Computed values

Q: What does DFT-r2SCAN give for Nb15CuBa10K4O50 in P2/m, No. 10?
A: The bulk modulus is 100 GPa.

Q: What does DFT-r2SCAN give for Ta41Sb6Se10 in C2, No. 5?
A: The bulk modulus is 96 GPa.

Task: estimate the DFT-r2SCAN result for Hf8ScN11 in Cm, No. 8.
Answer: bulk modulus 230 GPa

Q: What does DFT-r2SCAN give for Zn5O4S in I-4, No. 82?
A: The bulk modulus is 131 GPa.